Simulation summary

eta-Ta2N3 [Pnma] by DFT (r2SCAN) => ρ 13.49 g/cm^3, energy above the convex hull of competing phases 55 meV/atom, cohesive energy per atom 7.29 eV/atom, density of states at the Fermi level 0.26 per eV per atom
CsScO2 [P63/mmc] by DFT (r2SCAN) => ρ 5.40 g/cm^3, energy above the convex hull of competing phases 120 meV/atom, cohesive energy per atom 5.40 eV/atom
In2GaAlAs4 [R3m] by r2SCAN+rVV10 => ρ 5.13 g/cm^3, energy above the convex hull of competing phases 31 meV/atom, cohesive energy per atom 3.45 eV/atom
BaCaMgTe3 [C2/m] by r2SCAN+rVV10 => ρ 4.71 g/cm^3, cohesive energy per atom 3.96 eV/atom